DFT results

tetragonal ordered Sr0.8Ca0.2S (I4/mmm, tetragonal), at 600 K by r2SCAN+rVV10 -> κ_lat 4.2 W/m·K, phonon thermal conductivity of the isotopically pure crystal 4.2 W/m·K, lattice thermal conductivity including grain-boundary scattering (100 nm grains) 2.8 W/m·K, thermal diffusivity α (lattice only) 2.7 mm²/s, isochoric heat capacity per unit volume 1.54 MJ/(m³ K), heat-capacity-weighted mean anharmonic linewidth relative to frequency (%) 3.8
cubic Ba2CaIrO6 (Fm-3m, cubic) by r²SCAN -> avg. on-site spring constant k of Ba 74 N/m, avg. on-site spring constant k of Ca 179 N/m, avg. on-site spring constant k of Ir 750 N/m, avg. on-site spring constant k of O 180 N/m